Calculated properties

| compound | system | method | ground-state Bader charge of Cu [e] | net Bader charge of the core-ionized copper atom, core-hole charge included [e] | CLS_max − CLS_min for Cu 2p3/2 over like atoms (initial state) [eV] |
|---|---|---|---|---|---|
| bare Cu(100) | surface Cu atom (bonded to 8 Cu, and to 2 C of the adsorbate; level with the adsorbate-free surface's top heavy atom; one of 2 alike) beside intact adsorbed aniline, coverage 0.99 per nm² | r²SCAN on r²SCAN+rVV10 geometries | 0.10 | 0.58 | 0.12 |